Computed values

When RuTa$_{3}$ in Pm$\bar{3}$n is calculated with BLYP, the density of electronic states g(E) within roughly 0.4 eV on either side of the Fermi level is 0.658 states/eV per atom.

When $\mathrm{Br_{S}}$ (site 1 of 3) in PdS$_{8}$Ti$_{4}$ in C2/m (1/16 substitution) is calculated with r²SCAN+SOC, the density of electronic states g(E) within roughly 0.4 eV on either side of the Fermi level is 0.417 states/eV per atom.

We ran DFT (PBEsol) on a neutral Ni vacancy (next to 6 Cu and 6 Ni) in Ni7Cu2 in P-31m (27-atom cell) and found that its density of electronic states g(E) within roughly 0.4 eV on either side of the Fermi level is 1.441 states/eV per atom, its DOS spin polarization near E$_{F}$ is -52.70 %, its total magnetic moment per cell is 10.34 μB and its highest spin magnetic moment among all atomic sites is 0.600 μB.

We ran rVV10 on Fe substituting for Ta in 2H-TaSe2 in P63/mmc (1 in 8) and found that its density of electronic states g(E) within roughly 0.4 eV on either side of the Fermi level is 0.504 states/eV per atom, its DOS spin polarization near E$_{F}$ is -0.54 %, its total magnetic moment per cell is 0.702 μB and its highest spin magnetic moment among all atomic sites is 0.147 μB.